Simulation summary

amorphous 2:3:1 indium-gallium-zinc oxide, Ga atom (bonded to 5 O; 3.43 Å from the defect) at an O vacancy holding two H (charge +2; as one H on metal and a hydroxyl; the missing O was bonded to 1 In, 2 Ga and 1 Zn; nearest metals Ga at 1.8 Å, Ga at 2.3 Å, In at 2.4 Å, Zn at 2.8 Å and Ga at 3.4 Å) / r2SCAN (remark: such values missed their lab check; a learned potential made the glass; the sign means little, as η is near 1) / ⁷¹Ga quadrupole coupling constant (C_Q) -13.6 MHz / electric field gradient asymmetry parameter 1
melt-quenched amorphous InGaZnO4 (quench rate 270 K/ps), Ga atom (bonded to 4 O; 3.55 Å from the defect) at an O vacancy with one H 2.1 Å away (charge -1; as H on metal; the missing O was bonded to 1 Ga and 3 Zn; the metals nearest to the vacant site are Ga at 1.7 Å, Zn at 1.8 Å, Zn at 2.0 Å, Zn at 2.6 Å and Zn at 2.7 Å) / r2SCAN (remark: such values missed their lab check; a learned potential made the glass; it may ionize in a larger cell; metals trap two of the electrons, and in HSE06 such forms are almost never as stable as charge +1; includes a lasting rearrangement of the glass; the sign means little, as η is near 1) / ⁷¹Ga quadrupole coupling constant (C_Q) -12.8 MHz / electric field gradient asymmetry parameter 0.98
amorphous 3:2:1 indium-gallium-zinc oxide, Ga atom (bonded to 5 O at 1.91 to 1.98 Å), defect-free, quenched sample 3 / LAK on r2SCAN geometries (remark: such values missed their lab check; a learned potential made the glass) / ⁷¹Ga quadrupole coupling constant (C_Q) 25.0 MHz
amorphous indium-gallium oxide (1:5 In:Ga), Ga atom (bonded to 6 O; 3.16 Å from the defect) at interstitial H (charge -1; as H on metal; nearest metals Ga at 1.5 Å, In at 2.2 Å, Ga at 2.7 Å, Ga at 3.1 Å and Ga at 3.2 Å) / LAK on r2SCAN geometries (remark: such values missed their lab check; a learned potential made the glass; usually not the lowest form at this charge) / ⁷¹Ga quadrupole coupling constant (C_Q) -14.5 MHz
amorphous Ga-Zn oxide (Ga:Zn = 1:2), Ga atom (bonded to 4 O; 2.99 Å from the defect) at an O vacancy (charge +2; the missing O was bonded to 3 Zn; nearest metals Zn at 1.8 Å, Zn at 1.9 Å, Ga at 3.0 Å, Ga at 3.1 Å and Ga at 3.2 Å) / r2SCAN (remark: such values missed their lab check; a learned potential made the glass; includes a lasting rearrangement of the glass) / ⁷¹Ga quadrupole coupling constant (C_Q) 26.2 MHz / electric field gradient asymmetry parameter 0.46
amorphous gallium-zinc oxide (1:1 Ga:Zn), Ga atom (bonded to 4 O and 1 H; to 4 O without the defect; 1.76 Å from the defect) at interstitial H (charge -1; as H on metal; nearest metals Zn at 1.7 Å, Ga at 1.8 Å, Zn at 2.6 Å, Ga at 2.7 Å and Zn at 2.7 Å) / r2SCAN (remark: such values missed their lab check; a learned potential made the glass; usually not the lowest form at this charge) / ⁷¹Ga quadrupole coupling constant (C_Q) -19.3 MHz / electric field gradient asymmetry parameter 0.59
amorphous gallium-zinc oxide (2:1 Ga:Zn), Ga atom (bonded to 4 O; 3.73 Å from the defect) at an O vacancy holding one H (charge +1; as H on metal; the missing O was bonded to 2 Ga and 1 Zn; nearest metals Ga at 1.8 Å, Zn at 2.1 Å, Ga at 2.7 Å, Ga at 3.6 Å and Ga at 3.6 Å) / HSE06 on r2SCAN geometries (remark: such values missed their lab check; a learned potential made the glass) / ⁷¹Ga quadrupole coupling constant (C_Q) 20.9 MHz
amorphous In-Ga-Zn oxide (In:Ga:Zn = 1:3:6), Ga atom (bonded to 5 O; 3.55 Å from the defect) at interstitial H (charge -1; as H on metal; nearest metals Zn at 1.6 Å, Zn at 1.8 Å, Zn at 2.6 Å, Ga at 2.9 Å and Ga at 3.4 Å) / HSE06 on r2SCAN geometries (remark: such values missed their lab check; a learned potential made the glass; usually not the lowest form at this charge; includes a lasting rearrangement of the glass; the sign means little, as η is near 1) / ⁷¹Ga quadrupole coupling constant (C_Q) 11.7 MHz
amorphous Ga2O3, Ga atom (bonded to 4 O and 1 H; to 4 O without the defect; 1.76 Å from the defect) at an O vacancy holding two H (charge +2; as one H on metal and a hydroxyl; the missing O was bonded to 3 Ga; nearest metals Ga at 1.8 Å, Ga at 1.8 Å, Ga at 2.3 Å, Ga at 2.9 Å and Ga at 3.3 Å) / r2SCAN (remark: such values missed their lab check; a learned potential made the glass) / ⁷¹Ga quadrupole coupling constant (C_Q) -18.3 MHz / electric field gradient asymmetry parameter 0.67
amorphous 1:4:1 indium-gallium-zinc oxide, Ga atom (bonded to 4 O at 1.83 to 1.89 Å), defect-free, quenched sample 7 / LAK on r2SCAN geometries (remark: such values missed their lab check; a learned potential made the glass) / ⁷¹Ga quadrupole coupling constant (C_Q) 7.4 MHz
amorphous indium-gallium oxide (2:1 In:Ga), Ga atom (bonded to 5 O; 2.62 Å from the defect) at interstitial H (charge -1; as H on metal; nearest metals In at 1.9 Å, In at 1.9 Å, Ga at 2.6 Å, In at 3.2 Å and Ga at 3.3 Å) / LAK on r2SCAN geometries (remark: such values missed their lab check; a learned potential made the glass; usually not the lowest form at this charge; includes a lasting rearrangement of the glass) / ⁷¹Ga quadrupole coupling constant (C_Q) -19.4 MHz
amorphous Ga-Zn oxide (Ga:Zn = 5:1), Ga atom (bonded to 5 O; 3.54 Å from the defect) at an O vacancy holding two H (charge 0; as two H on metals; the missing O was bonded to 3 Ga; nearest metals Ga at 1.8 Å, Ga at 2.1 Å, Ga at 2.2 Å, Ga at 3.1 Å and Zn at 3.4 Å) / LAK on r2SCAN geometries (remark: such values missed their lab check; a learned potential made the glass) / ⁷¹Ga quadrupole coupling constant (C_Q) 10.7 MHz
amorphous indium-gallium oxide (3:1 In:Ga), Ga atom (bonded to 4 O; 2.90 Å from the defect) at an O vacancy holding one H (charge +1; as H on metal; the missing O was bonded to 4 In; nearest metals In at 2.2 Å, In at 2.4 Å, In at 2.6 Å, In at 2.7 Å and Ga at 2.9 Å) / r2SCAN (remark: such values missed their lab check; a learned potential made the glass) / ⁷¹Ga quadrupole coupling constant (C_Q) 21.5 MHz / electric field gradient asymmetry parameter 0.28
amorphous 2:1:3 indium-gallium-zinc oxide, Ga atom (neighbours O at 1.82, 1.85 and 1.86 Å; H at 1.67 Å; nearest metal Zn at 2.94 Å; 1.67 Å from the defect) at an O vacancy holding one H (charge -1; as H on metal; the missing O was bonded to 1 Ga and 3 Zn; nearest metals Ga at 1.8 Å, Zn at 1.9 Å, Zn at 2.5 Å, Zn at 2.9 Å and Zn at 3.3 Å) / HSE06 on r2SCAN geometries (remark: such values missed their lab check; a learned potential made the glass; it may ionize in a larger cell; metals trap two of the electrons, and in HSE06 such forms are almost never as stable as charge +1; the sign means little, as η is near 1) / ⁷¹Ga quadrupole coupling constant (C_Q) -16.1 MHz / electric field gradient asymmetry parameter 0.91
amorphous indium-gallium oxide (1:2 In:Ga), Ga atom (neighbours O at 1.84, 1.86, 1.86 and 1.89 Å; nearest metal Ga at 3.22 Å; 2.24 Å from the defect) at interstitial H (charge +1; as a hydroxyl; nearest metals Ga at 2.2 Å, Ga at 2.4 Å, Ga at 2.5 Å, In at 2.9 Å and Ga at 3.3 Å) / LAK on r2SCAN geometries (remark: such values missed their lab check; a learned potential made the glass) / ⁷¹Ga quadrupole coupling constant (C_Q) 17.1 MHz / electric field gradient asymmetry parameter 0.23
amorphous 1:3:2 indium-gallium-zinc oxide, Ga atom (bonded to 4 O; 2.95 Å from the defect) at an O vacancy (charge +2; the missing O was bonded to 2 In, 1 Ga and 1 Zn; nearest metals Zn at 2.2 Å, In at 2.3 Å, In at 2.3 Å, Ga at 2.9 Å and Ga at 3.2 Å) / HSE06 on r2SCAN geometries (remark: such values missed their lab check; a learned potential made the glass) / ⁷¹Ga quadrupole coupling constant (C_Q) 44.2 MHz